Simulation summary

- α-cristobalite SiO2(101) with 4.9 single silanols per nm², reaction O-WF5* + MeNH2 → O-WF4(NHMe)* + HF (co-reactant's ligand exchange; following O-H* + WF6 → O-WF5* + HF; the grafted W is bonded to one O of the surface), 1.63 nm² cell: transition-state theory on HSE06-D3(BJ)//r2SCAN+rVV10 with a ωB97M-V cluster correction (remark: r2SCAN+rVV10 missed its lab check on barriers; a higher saddle may lie on the way; the products lie above the transition state) log10 of the number of barrier crossings per second per free site from the gas at 1 Torr and 100 °C 0.7, log10 of the number of barrier crossings per second per free site from the gas at 1 Torr and 200 °C 0.8, log10 of the number of barrier crossings per second per free site from the gas at 1 Torr and 300 °C 0.9, log10 of the number of barrier crossings per second per free site from the gas at 1 Torr and 400 °C 0.9, log10(k/s⁻¹) from the adsorbed state at 100 °C 1.9, log10(k/s⁻¹) from the adsorbed state at 200 °C 4.5
- bulk AlSb (F-43m) in which 1.56% of the aluminum sites are occupied by germanium (impurity density 2.7×10²⁰ cm⁻³), periodic array of neutral dopants, at the undoped r2SCAN+rVV10 lattice, site symmetry -43m: r²SCAN (remark: not checked against measurements) avg. NN bond length at the Ge atom 2.725 Å, off-centre displacement of germanium 0.00 Å, average first-shell distance around the replaced atom in the undoped lattice 2.667 Å